{"compound": "amorphous phase of InGaZnO4 (3 K/ps quench)", "system": "O atom (bonded to 2 Ga and 1 Zn; 3.95 Å from the defect) at interstitial H (charge -1; as a hydroxyl; nearest metals Zn at 2.4 Å, Ga at 2.5 Å, In at 2.6 Å, In at 2.7 Å and Zn at 3.0 Å)", "method": "r²SCAN", "remark": "such values missed their lab check; a learned potential made the glass; it may ionize in a larger cell; metals trap two of the electrons, and in HSE06 such forms are almost never as stable as charge +1; includes a lasting rearrangement of the glass", "quadrupole coupling C_Q of ¹⁷O [MHz]": 4.82, "field-gradient asymmetry η": 0.77}